At the rev-vdW-DF2 level, adsorbed CH3O on Me-amd-precovered (2.5 nm⁻²) Ir(111) (1.61 nm² cell, Me-amd: N,N'-dimethylacetamidinate) (remark: this method missed its lab check on clean surfaces) shows a ΔEf (vs. CH4(g), H2O(g), H2(g)) of 1.09 eV.